Crystal & Case & Theory & Remark & Result \\
\hline
Ruddlesden-Popper form of Ca2TiO4 & (001) film under 0% biaxial strain, Pbca & r²SCAN+rVV10 & not checked against measurements & O weight at the valence band maximum (VBM) 0.95; relative contribution of Ti orbitals to the CB edge 0.95 \\
β-Si3N4(0001) with 6.0 NH2 and 6.0 NH per nm² & reaction N-SiCl3* + N2H4 → N-SiCl2(NHNH2)* + HCl (co-reactant's ligand exchange; following N-H* + SiCl4 → N-SiCl3* + HCl; the grafted Si is bonded to one NH of the surface), 1.50 nm² cell & HSE06-D3(BJ)//r²SCAN+rVV10 & not checked against measurements; other bonds change too & reaction energy ΔE, separated reactants → separated products 0.35 eV; energy of reaction from isolated reactants to adsorbed products, before any product desorbs -0.84 eV; energy cost of desorbing the gaseous product from the surface 1.19 eV \\
added chlorine atom in amorphous MoN & in the deepest energy well of each simulation box, averaged over boxes & r2SCAN & a most stable site has a host atom moved to another place, and a lower one may have been missed; a learned potential made the glass & distance from Cl to the nearest host atom 2.46 Å; coordination number of Cl 5 \\
equilibrium C2H7O7P2⁻(aq) ⇌ C2H6O7P2²⁻(aq) + H⁺(aq) & ligand, in any protonation state: 1-hydroxyethane-1,1-diphosphonate & DLPNO-CCSD(T)/CBS//B3LYP-D4 plus ωB97M-V/SMD solvation with no outer waters and a literature proton hydration energy & the same calculation in ωB97M-V/SMD missed its lab check; the method's mean absolute error on like measurements is 3.2 log units & acid dissociation exponent at 25 °C 6.6 \\
sapphire (alumina) & iron interstitial, charge 0, spin 1, about S6 symmetry, nucleus: Al with 6 O at 1.84 to 1.98 Å, 3.68 Å from the atom with the most spin, mean of 6 alike & HSE06 & - & ²⁷Al C_Q -3.37 MHz; quadrupolar asymmetry parameter η_Q 0.67; atomic spin population (Voronoi partitioning) 0.001 electrons; p-orbital spin population in the atom's PAW sphere 0.001 electrons \\
gaseous ScI2⁻ & singlet, anion of: scandium diiodide & ωB97M-V//ωB97X-D3(BJ) & spin-contaminated & ΔE_elec(triplet − singlet) 0.29 eV \\
a C dangling bond (backed by three Si) near the interface of SiO2 on the polar faces of 4H-SiC & 0.8 Å into the 4H-SiC from interface 2, the C face, (000-1), of 4H-SiC against SiO2, total charge 0, reaction: C• + H2O → C-OH + H & RPBE + transition-state theory with a kT/h prefactor & one path at one site in one model; the released atom ends up bonded, not free; an end point may not be fully relaxed; not checked against measurements & common logarithm of the zero-point-corrected back-reaction rate in s⁻¹ at 125 °C 4.9; common logarithm of the zero-point-corrected back-reaction rate in s⁻¹ at 400 °C 8.4 \\
zinc blende Si0.5Ge0.5 & oxygen interstitial paired with the hydrogen interstitial, an ordered alloy, charge 0, spin 1/2, about Cs symmetry, nucleus: Si with 4 Ge at 2.40 Å, 5.98 Å from the atom with the most spin & HSE06 & this charge is never the stable one & atomic spin population (Voronoi partitioning) 0.026 electrons; N_s↑ − N_s↓ in the atom's PAW sphere 0.003 electrons; p-orbital spin population in the atom's PAW sphere 0.008 electrons; atomic d spin population ρ_d (PAW sphere) 0.001 electrons \\
low-density a-InGaZnO4 (ρ = 5.24 g/cm³) & O atom (neighbours Ga at 1.91 Å (which has 4 O), In at 2.14 Å (5 O), In at 2.25 Å (6 O), In at 2.38 Å (5 O); 2.7 Å from the defect) at an O vacancy holding one H (charge +1; as H on metal; the missing O was bonded to 2 In and 1 Ga; nearest metals Ga at 1.8 Å, In at 2.3 Å, In at 2.4 Å, Ga at 3.3 Å and In at 3.4 Å) & LAK on r²SCAN geometries & such values missed their lab check; a learned potential made the glass & ¹⁷O quadrupolar coupling constant C_Q 3.27 MHz; η_Q 0.68 \\
pristine (-111) facet of monoclinic-phase HfO2 & ordered monolayer of the thiol C6H5F9S (R-SH → RS* + H*, R = 1H,1H,2H,2H-perfluorohexyl, H* on a surface anion), molecules packed at 3.44 per nm², 3 to a cell & rev-vdW-DF2 & this kind of calculation missed its lab check; such changes were mostly too negative; protons moved, so the layer isn't quite the equation's product & ΔWF upon coating (vacuum-level offset, band bending not included) 0.14 eV \\
elementary step AlH3F* → AlH2F* + H* at the Al/Ir-terminated (110) surface of IrAl & - & harmonic transition-state theory on optB88-vdW//rev-vdW-DF2 & the same calculation in rev-vdW-DF2 missed its lab check on barriers; the barrier may be too low, as DFT didn't follow the whole path & log10 of the forward rate constant in s⁻¹ at 200 °C 11.5; log10 of the forward rate constant in s⁻¹ at 300 °C 11.8; log10 of the forward rate constant in s⁻¹ at 400 °C 12.0 \\
the aqueous cleavage of the Si-O bond of Si(OH)2F-OSi(OH)3 (a cluster model of SiO2) by water (helped by F⁻) & 3 further explicit waters, etchant at 1 mol/L, associative path & ωB97M-V/SMD//B3LYP-D4 & this method missed its lab check & product complex (PC) electronic energy relative to infinitely separated reactants -83.5 kJ mol⁻¹ \\
amorphous mixed oxide of indium, gallium and zinc in the atomic proportions 1:3:2 & O atom (bonded to 1 In and 3 Zn; 3.55 Å from the defect) at an O vacancy holding two H (charge +2; as one H on metal and a hydroxyl; the missing O was bonded to 2 In and 1 Ga; nearest metals Ga at 1.9 Å, In at 2.1 Å, In at 2.2 Å, Ga at 3.2 Å and Ga at 3.2 Å) & HSE06 on r²SCAN geometries & such values missed their lab check; a learned potential made the glass & ¹⁷O quadrupolar coupling constant C_Q -3.78 MHz \\
Cu native-oxide surrogate, Cu2O(100) with 5.6 bridging OH per square nanometer & reaction [C4H12NSi]* + Ru(tmm)(CO)3 → [C4H12NSi]Ru(tmm)(CO)2* + CO (Ru(tmm)(CO)3 = tricarbonyl(trimethylenemethane)ruthenium) at a full inhibitor layer of bis(dimethylamino)dimethylsilane (bound by SiMe2(NMe2)2 + H* → SiC4H12N* + C2H7N; 1.4 per nm²), less one molecule per cell,, 1.43 nm² periodic slab, gas held at 10 Pa & transition-state theory on r²SCAN+rVV10 & not checked against measurements; an unconfirmed saddle; with estimated vibrations & log10 A (s⁻¹), reaction from the adsorbed state, 250 °C 13.0; base-10 logarithm of the unimolecular rate constant from the adsorbed state in s⁻¹ at 250 °C -8.6 \\
trifluoroacetylacetone (enol) adsorbed on Si(100)-(2×1), with one OH and one H on each dimer, and every OH on the same side of the row & molecular adsorption, coverage 0.85 nm⁻² & HSE06-D3//r²SCAN+rVV10 & not checked against measurements; at best metastable, as a reacted form is lower in r2SCAN+rVV10 & adsorption energy (negative if bound) -0.64 eV \\
substitutional germanium (Ge_Ga) near the interface in an amorphous Al2O3-on-InGa3Zn2O8 stack, both layers amorphous & in the amorphous InGa3Zn2O8, 2.1 Å away from interface 1 & TASK & one site in one model; shallow levels aren't counted & stable charge state q for any E_F in the a-InGa3Zn2O8 gap 1 e \\
elementary step RhCl* → Rh* + Cl* on Rh(211) in the presence of 7.5 preadsorbed O* per nm² & in-plane cell area 1.07 nm² & optB88-vdW//rev-vdW-DF2 & this method puts whole depositions too far uphill; the layer rearranges into a higher form than its reference, and a lower one may exist & reaction energy with each species adsorbed separately 0.38 eV \\
Si(GeH3)2(OH)-H + H2O (aqueous Si-H cleavage, SiGe cluster model) & pure water, 3 explicit water molecules added, via the associative pathway & LC-ωPBE-D3(BJ)/SMD//B3LYP-D4 & this method missed its lab check; the change with temperature is unreliable & common logarithm of the transition-state theory (TST) rate per bond per second in pure water at 80 °C -3.7; common logarithm of the transition-state theory (TST) rate per bond per second in pure water at 160 °C -2.2 \\
Cr on Se's site in free-standing monolayer 2H-MoSe2 & - & rev-vdW-DF2 & such values missed their lab check & (1+/0) level relative to the valence band maximum 0.08 eV; (1+/0) level's depth below the conduction band minimum 1.41 eV; defect level ε(+1/0) with respect to the vacuum level -5.45 eV; (0/1−) level relative to the valence band maximum 0.98 eV; (0/1−) level's depth below the conduction band minimum 0.51 eV; defect level ε(0/-1) with respect to the vacuum level -4.55 eV \\
a-Ga-Zn-O (Ga:Zn = 1:2) containing an H_i defect & 156-atom supercell, sample 1 & DD-PBE0 + transition-state theory with r²SCAN prefactors & a learned potential made the glass; the activation energy is too high, to judge by measurements & lg(D / cm² s⁻¹) at 100 °C for q = +1 -18.2; lg(D / cm² s⁻¹) at 200 °C for q = +1 -14.8; lg(D / cm² s⁻¹) at 300 °C for q = +1 -12.6; lg(D / cm² s⁻¹) at 400 °C for q = +1 -11.0 \\
H-covered 4H-SiC(11-20) & reaction SiCl2(g) + H* → SiHCl2* (insertion in a surface bond) at a surface Si atom, 1.07 nm² cell & transition-state theory on rev-vdW-DF2//r²SCAN+rVV10 & not checked against measurements & common logarithm of the barrier-crossing frequency per free site, in s⁻¹, from the gas at 1 Torr and 1100 °C -0.1; common logarithm of the barrier-crossing frequency per free site, in s⁻¹, from the gas at 1 Torr and 1350 °C 0.2; common logarithm of the barrier-crossing frequency per free site, in s⁻¹, from the gas at 1 Torr and 1600 °C 0.5; log₁₀ of the first-order rate constant for reaction from the adsorbed state, in s⁻¹, at 1100 °C 8.8; log₁₀ of the first-order rate constant for reaction from the adsorbed state, in s⁻¹, at 1350 °C 9.3; log₁₀ of the first-order rate constant for reaction from the adsorbed state, in s⁻¹, at 1600 °C 9.7 \\
w-Ga0.75Sc0.25N:La with La at 8.33% of cation sites & unstressed, disorder represented by a single Ga32Sc12La4N48 quasirandom cell & LDA & the same calculation in r2SCAN+rVV10 missed its lab check & ε_∞,⊥ 6.55; out-of-plane optical dielectric constant (parallel to c) 6.66 \\
single Mn atom on freestanding GaS monolayer with one S vacancy in the top S layer & at its adsorption site for approach from above, sheet supercell of 63 atoms & HSE06+rVV10 on r²SCAN+rVV10 geometries & - & E_HOMO − E_vac (atom side) -5.63 eV; lowest unoccupied level relative to vacuum on the atom side -3.66 eV \\
non-symmetric (1 -1 0)/(5 -1 -12) boundary between C11b WSi2 crystallites misoriented by 70° & - & r²SCAN + Landauer transport & this method missed its lab check on pure metals' clean boundaries; sensitive to the cell, as the crystal has few channels & resistance–area product (RA) 12.2 fΩ m²; ⟨R⟩ for electrons impinging from the (1 -1 0) grain 60.3 %; ⟨R⟩ for electrons impinging from the (5 -1 -12) grain 66.7 %; area-normalised Landauer conductance, G/A 0.05196 ×10¹⁵ S/m² \\
H-saturated Si(001)-(2×1) with in-plane strain ε_xx = ε_yy = −3.0% & neutral Pb atom on Si's site, in-plane supercell area of 2.22 nm² & r²SCAN+rVV10 & - & change in the cell's outward dipole (with Pb in the top atomic layer, from the slab with Pb in the ninth atomic layer) -0.02 e Å; change in the cell's outward dipole (with Pb in the second atomic layer, from the slab with Pb in the ninth atomic layer) 0.01 e Å; change in the cell's outward dipole (with Pb in the third atomic layer (between the dimer rows), from the slab with Pb in the ninth atomic layer) -0.02 e Å; change in the cell's outward dipole (with Pb in the third atomic layer (under a dimer row), from the slab with Pb in the ninth atomic layer) -0.03 e Å; change in the cell's outward dipole (with Pb in the fourth atomic layer (between the dimer rows), from the slab with Pb in the ninth atomic layer) -0.02 e Å; change in the cell's outward dipole (with Pb in the fourth atomic layer (under a dimer row), from the slab with Pb in the ninth atomic layer) -0.03 e Å \\
two-atom system of uncharged Kr and Ba in free space & lowest-energy state found, μ > 0 for Ba(δ+) polarity & scalar-relativistic r²SCAN & - & electric dipole moment μ(r = 3.75 Å) -1.88 D; electric dipole moment μ(r = 4 Å) -1.53 D \\
rock salt magnesium oxide & substitutional arsenic on the oxygen site, in the q = -1 charge state & PBEsol & - & direction-independent on-site spring constant k of arsenic 24.2 eV/Å² \\
tetragonal P42/nmc phase of ZrO2 with 12.5% of its cations replaced by Ge atoms clustered on adjacent sites & no applied stress or strain, modeled with a Zr28Ge4O64 cell & LDA & the same calculation in r2SCAN+rVV10 missed its lab check & relative energy with respect to the ferroelectric Pca2_1 phase -15.0 meV per formula unit \\
stack of α-In2Se3-type In2S3 (fourfold side down), α-In2Se3-type In2S3 (fourfold side up) and α-In2Se3-type In2S3 (fourfold side down) (bottom to top) in AbBcA BcAaB AbBcA stacking & stacking sequence read from the bottom up, capital letters denote anions & HSE06 on r²SCAN+rVV10 geometries & not checked against measurements & calculated band gap 1.76 eV \\
migration of one CH3CH(CH2)CH3 group from surface-bound Al(CH3CH(CH2)CH3)3F to surface-bound TiF3 to produce Al(CH3CH(CH2)CH3)2F* and Ti(CH3CH(CH2)CH3)F3* on the Al-terminated Al3Ti(110) slab & - & r²SCAN+rVV10//rev-vdW-DF2 & the same calculation in rev-vdW-DF2 missed its lab check; may include the slab's own magnetism; the barrier may be too low, as DFT didn't follow the whole path & E_a relative to separately adsorbed reactants 0.42 eV \\
*AlCl3 → *AlCl2 + *Cl over Mo(111) & - & RPBE//rev-vdW-DF2 & this method puts whole depositions too far uphill & reaction energy with each species adsorbed separately -0.15 eV \\
N on O's site in amorphous In-Ga oxide (In:Ga = 1:1) & at an O site originally bonded to Ga at 1.90 Å, Ga at 1.92 Å, In at 2.24 Å, Fermi level at the conduction band minimum, against ½N2 and ½O2 & r2SCAN & a learned potential made the glass; not checked against measurements, and a related check on crystals missed; a single hole may be bound too weakly; one site in one model; may include the glass's own relaxation & formation energy in charge state 0 4.25 eV \\